At the HSE06 level, K2TiF4Cl2 (C2/m) shows a mean distance from K to its 4 nearest neighbours of 2.809 Å. According to r²SCAN, K$_{3}$NaH$_{2}$O$_{2}$Cl$_{2}$ (Pm, No. 6) has a mean distance from K to its 4 nearest neighbours of 2.748 Å and a mean distance from Na to its 4 nearest neighbours of 2.487 Å.